Computed values

## orthorhombic Ag3Sn
PBE results
remark: doubtful: it includes the strain energy of another functional's geometry
formation energy: 0.02 eV atom⁻¹
experiment: formation enthalpy -16.8 kJ/mol (298 K)

## HfSSe (P3m1, No. 156)
MACE-MPA-0+D3(BJ) (machine-learned potential) results
formation energy: -1.54 eV atom⁻¹

## AlCu3Sc4 (Im-3m, No. 229)
r2SCAN results
formation energy: -0.32 eV atom⁻¹

## PbSe2Zn (R3m, No. 160)
PBE+D3(BJ) results
formation energy: -0.37 eV atom⁻¹